DFT results

compound	symmetry	system	method	result
triclinic RuCu₃Si₈P₁₂	P1	-	r²SCAN	V/N 18 A^3/atom
trigonal PaCoAs	P3m1	-	r²SCAN	crystal density 11.42 g cm⁻³; formation energy with respect to competing phases 12 meV atom⁻¹; energy of cohesion 5.48 eV per atom; density of states at the Fermi level 0.88 per eV per atom
PdAu	I41/amd	(213) surface	r²SCAN	vacuum work function 5.3 eV
RbGe3As3	Pnma	-	a learned potential, on slabs that it relaxed and DFT didn't	average surface energy of the equilibrium crystal shape from slabs relaxed with a machine-learned potential rather than DFT 0.53 J/m2; Wulff area fraction of the main facet family from slabs relaxed with a machine-learning potential but not with DFT 33 %; Wulff shape flatness (MLIP-relaxed slabs, no DFT relaxation) 1.72; Wulff shape elongation (MLIP-relaxed slabs, no DFT relaxation) 1.015; sphericity Ψ of the Wulff construction from slabs optimized with a machine-learned interatomic potential and not with DFT 0.88